| Formula | Case | Method | Result |
|---|---|---|---|
| ordered WS$_{1.5}$Se$_{0.5}$ | atomically thin sheet | DFT-PBEsol | lattice constant a 3.176 angstrom; b-axis length 5.496 angstrom; mean NN distance 2.418 angstrom; thickness between the outermost atoms 3.290 angstrom |
| alpha-ZrPt | - | DFT-PBEsol | lattice constant a 3.393 angstrom; b-axis length 10.31 angstrom; c 4.275 angstrom; volumetric mass density 12.72 g cm⁻³; mean NN distance 2.753 angstrom |